## WCo2Ni, (100) film, about 9 Å thick ({110} on the underlying tetragonal axes), with Pt for the outermost Co
HSE06 results
DOS within ~0.2 eV of E_F: 0.568 states/eV per atom

## Ag3 In7 Sn2 (#156)
PBEsol results
DOS within ~0.4 eV of E_F: 0.392 states/eV per atom